Simulation summary

quartz (SiO2) in P3121, trigonal, (0001) facet, 5.4 Å film by DFT-PBEsol → average nearest-neighbor distance ⟨d_NN⟩ 1.576 angstrom, film thickness measured between the outermost atomic centers 4.482 angstrom, separation of the closest pair of atoms 1.521 angstrom
ordered Ga0.5Al0.5ScO3 in R3, rhombohedral by DFT (LDA) (remark: doubtful: it includes the strain energy of another functional's geometry) → formation energy per atom -3.4 eV/atom
PtPd2Ni in R3m, rhombohedral by EAM (force field) → mean atomic volume 14 A^3/atom
Co2Ni2As3P in Pmm2 by DFT-PBEsol → density of electronic states g(E) within roughly 0.4 eV on either side of the Fermi level 0.608 states/eV per atom